First-principles data

When one Kr atom in compacted SiO2 glass (most stable site in a single supercell, center 2.73 Å from the nearest unperturbed host atom, shortest guest–host distance d(Kr–O) = 2.93 Å, static) is calculated with r2SCAN+rVV10 (remark: the glass is a bond-switching model), the harmonic wavenumber of the guest with the glass held still (highest mode) is 110 cm-1, the harmonic wavenumber of the guest with the glass held still (2nd highest mode) is 100 cm-1 and the harmonic wavenumber of the guest with the glass held still (3rd highest mode) is 80 cm-1.